tetragonal Fe1 Zn2(3 0 1) slab [P4/mmm]; DFT (r2SCAN); surface energy 1.22 J m-2